DFT (PBEsol) run on B solute at the Σ11 (332)/[11̄0] symmetrical tilt grain boundary of bcc Mo, areal solute density 1/0.93 nm⁻² (remark: the same calculation in r2SCAN missed its lab check) finished: minimum segregation energy over all sites, relative to an interstitial site in bulk Mo (negative if bound) = -2.30 eV
DFT (r2SCAN) run on N at the coincidence interface of Mo(110) with O-terminated α-quartz SiO2(0001), most stable interstitial site, one solute atom per 1.19 nm², matched at 17:6 surface cells, rotated by 4.7°, SiO2 strained by -0.9% and -4.3% (remark: not checked against measurements; an idealized interface, with no sites tried inside the SiO2; the partner has distorted) finished: segregation energy with respect to the interstitial solute in bulk Mo (negative if bound) = -1.70 eV
DFT (PBEsol) run on boron at the coincidence-lattice interface between the (110) face of Mo and the (001) face of TiN, 0.84 nm² of interface per solute atom, surface cell ratio 12:10, relative rotation 26.2°, residual TiN strain -1.9% / -4.1% (remark: not checked against measurements; an idealized interface, with no sites tried inside the TiN) finished: minimum segregation energy over all sites, relative to an interstitial site in bulk Mo (negative if bound) = -4.05 eV
DFT (r2SCAN) run on C segregant at the coincidence interface between Mo(110) and β-Si₃N₄(0001), 1.05 nm² of interface per solute atom, surface cell ratio 15:2, relative rotation 19.5°, residual Si₃N₄ strain 3.6% / 1.5% (remark: not checked against measurements; an idealized interface, with no sites tried inside the Si3N4) finished: minimum segregation energy over all sites, relative to an interstitial site in bulk Mo (negative if bound) = -1.68 eV
DFT (r2SCAN) run on O at the coincidence interface of Mo(110) with bcc Ta(110), substituting on the most open Mo site, one solute atom per 0.63 nm², matched at 9:8 surface cells, rotated by 19.5°, Ta strained by 1.1% and 1.1% (remark: not checked against measurements; an idealized interface, with no sites tried inside the Ta; an atom of the conductor has entered the other material; the solute relaxes over 1 Å off that site) finished: segregation energy with respect to the interstitial solute in bulk Mo (negative if bound) = -2.02 eV